r2SCAN+rVV10 run on OH/Pd(111), clean surface, molecularly adsorbed at 0.95 per nm² finished: shortest bond from adsorbate O to surface Pd = 2.14 Å, largest change in O-H bond length on adsorption = -0.010 Å